DFT results

Compound  Space group  System  Functional  Remark  ¹¹⁵In isotropic hyperfine constant [MHz]  b(¹¹⁵In) (A∥ = a + 2b) [MHz]
c-indium sesquioxide  -  Ga at the In position adjacent to the In vacancy, charge 0, spin 1/2, on the In site with 6 O at a mean 2.19 Å and the In site with 6 O at a mean 2.19 Å, about C1 symmetry, nucleus: In with 6 O at 2.09 to 2.49 Å, 2.49 Å from the atom with the most spin  DD-PBE0 on HSE06 geometries  the isotropic part lacks core polarization  -30.1  0.65
InGaZnO₄ (indium gallium zinc oxide)  P2/m, monoclinic  antisite Ga on the Zn sublattice adjacent to antisite Zn on the Ga sublattice, Ga and Zn ordered in rows, charge +1, spin 1/2, about C1 symmetry, nucleus: In with 6 O at 2.15 to 2.21 Å, 4.68 Å from the atom with the most spin  PBEsol on HSE06 geometries  the isotropic part lacks core polarization  -17.5  0.67